Computed values

compound; symmetry; functional; remark; ΔH_mix relative to ZrN (Fm3̄m) and HfN (Fm3̄m) [meV atom⁻¹]
HfZrN2; P4/mmm; LAK; doubtful: it includes the strain energy of another functional's geometry; 4.284